Calculations on Arᵢ in cubic diamond (C) (neutral) with DFT-HSE06 (remark: from a small supercell, whose images affect the defect strongly) yield a distance from Ar to C (the nearest C) of 1.45 Å, a stretching force constant between Ar and C (the nearest C) of 53.3 eV/Å², a distance from Ar to C (the 2nd to 3rd nearest C) of 1.66 Å and a stretching force constant between Ar and C (the 2nd to 3rd nearest C) of 18.4 eV/Å².